First-principles data

6-layer AbACaCAbABcBCaCAbA WS$_2$ (stacking listed bottom to top, anions in uppercase) was studied in optB86b-vdW (remark: not checked against measurements), where its separation of the closest atomic planes of layers 1 and 2 (numbered bottom to top) equals 3.068 Å, its separation of the closest atomic planes of layers 2 and 3 (numbered bottom to top) equals 3.066 Å, its separation of the closest atomic planes of layers 3 and 4 (numbered bottom to top) equals 3.065 Å, its separation of the closest atomic planes of layers 4 and 5 (numbered bottom to top) equals 3.065 Å and its separation of the closest atomic planes of layers 5 and 6 (numbered bottom to top) equals 3.067 Å.

a 5-layer stack of InSe in AbbA CaaC BccB CaaC AbbA stacking (stacking listed bottom to top, anions in uppercase) was studied in DFT-LDA (remark: not checked against measurements), where its separation of the closest atomic planes of layers 1 and 2 (numbered bottom to top) equals 2.869 Å, its separation of the closest atomic planes of layers 2 and 3 (numbered bottom to top) equals 2.872 Å, its separation of the closest atomic planes of layers 3 and 4 (numbered bottom to top) equals 2.872 Å and its separation of the closest atomic planes of layers 4 and 5 (numbered bottom to top) equals 2.869 Å.